DFT results

1. Mg3MoO6 (R3, #146): a search for surface states (r2SCAN) (remark: a learned potential puts a cut that couldn't be used 0.43 J/m² lower) calculated extension of empty surface states into the gap from the conduction band edge 0.00 eV, calculated energy by which filled surface states extend into the bandgap 1.31 eV, calculated portion of the bandgap spanned by surface states 1.31 eV